{"formula": "Ta6AsP5", "sg": "P-62m", "case": "+3% uniaxial deformation along [0001]", "xc": "DFT-PBEsol", "average volume per atom [Å³/atom]": 15.8}
{"formula": "Sr2HfSnO6", "sg": "C2/m", "xc": "DFT (LDA)", "calculated minimum direct energy gap [eV]": 4.391}
{"formula": "WMoSe4", "sg": "P-6m2", "case": "(0001) biaxial strain, ε_∥ = +4.5%, ε_⊥ = 0", "xc": "PBE+D3(BJ)", "nearest-neighbor distance averaged over all atoms [Å]": 2.565, "distance from molybdenum to the closest atom in its first coordination shell [Å]": 2.563, "maximum first-shell bond length around molybdenum [Å]": 2.563}
{"formula": "Sn2Ge3SiN8", "sg": "C2/m", "xc": "AM05", "remark": "doubtful: it includes the strain energy of another functional's geometry", "formation energy from the elements [eV per atom]": -0.11}
{"formula": "TiTa", "sg": "Cmmm", "case": "+1.2% uniaxial strain along [100]", "xc": "EAM (force field)", "average volume per atom [Å³/atom]": 17.9}
{"formula": "AlBN2", "sg": "P-6m2", "xc": "DFT (LDA)", "calculated minimum direct energy gap [eV]": 2.317}
{"formula": "InAlO3", "sg": "R32", "xc": "DFT (LDA)", "remark": "doubtful", "hole conductivity effective mass (directional harmonic mean) [mₑ]": 1.709}
{"formula": "Ga8PAs6Sb", "sg": "Pmm2", "case": "under biaxial strain of +2% in the (001) plane", "xc": "PET-OMAD-S (machine-learned potential)", "energy difference ΔE with respect to the unstrained lattice [meV atom⁻¹]": 5.396, "direction-averaged in-plane stress σ_ip (positive for tension) [GPa]": 1.827}